AlZnAuSc, (110)-oriented slab, ~9 Å thick, outermost Zn replaced by Li; PBEsol; work function 3.28 eV
Mg2SbAsTe4Br2 (Cm); r²SCAN+rVV10 (remark: doubtful: it includes the strain energy of another functional's geometry); energy of formation -0.73 eV per atom
AgPdSc2 (110) surface (Fm-3m), slab thickness = 4.7 Å; PBEsol; work function 3.50 eV
Al2CuCo (110) surface (Fm-3m), slab thickness = 6.1 Å; EAM (force field); surface energy 1.30 J/m²
Ag3TeS3 (P21/m); HSE06; density of states within about 0.4 eV of the Fermi level 0.181 states/eV per atom
Ni3Mo (10-10) surface (P63/mmc), slab thickness = 13.0 Å; HSE06; work function 4.64 eV
GaPt9Mg2 (P4/mmm), neutral platinum vacancy (site 4 of 4), 24-atom host supercell, chemical potentials taken from the elemental phases; TPSS (remark: doubtful: it includes the strain energy of another functional's geometry); defect formation energy 1.45 eV
Ag2Ba4N (010) surface (P21/m), slab thickness = 11.5 Å; r²SCAN+SOC (remark: doubtful: it includes the strain energy of another functional's geometry); surface energy 0.33 J/m²